DFT results

| formula | system | method | remark | Mo 3d5/2 binding energy (referenced to the Fermi level, calibrated to one measured line) [eV] | EB(Mo 3d5/2) − EB(substrate Mo 3d5/2) [eV] | Mo 3d5/2 initial-state shift vs. the substrate line [eV] | final-state (screening) contribution to the Mo 3d5/2 binding energy shift from the substrate line [eV] |
|---|---|---|---|---|---|---|---|
| pristine Mo(110) | surface Mo atom (bonded to 10 Mo, and to O of the adsorbate; 0.1 Å above the adsorbate-free surface's top heavy atom; one of 3 alike) beside reacted RuO4 (split into ORu (on Mo) and 3 × O (on Mo)), adsorbed at an areal density of 0.89/nm² | r²SCAN ΔSCF on r²SCAN+rVV10 geometries | its lab check passed, but had no case like this; other products may be lower | 228.02 | 0.12 | 0.26 | -0.14 |